First-principles data

Sc4IrPd3 [P4/mmm]
functional: r2SCAN meta-GGA
bare conduction-electron plasma energy Ep: 5.54 eV
unscreened plasma energy (minimum over polarisation directions): 5.36 eV
lowest plasmon frequency: 11.04 eV
negative of the ratio of the real to the imaginary part of the permittivity at 633 nm: 0.54
αs (opaque sample): 39 %
T_vis of a 10 nm film: 50 %